Compound, Symmetry, Case, Method, IP [eV]
copper titanium sulfide (Cu4TiS4), I-42m, "(001)-oriented surface, 21.4-Å-thick slab", PBE, 5.57
Mg3H2Cl4, -, "(100) film, about 7 Å thick (on the ordered crystal's own axes), with Br for the outermost Cl", HSE06@PBE, 8.09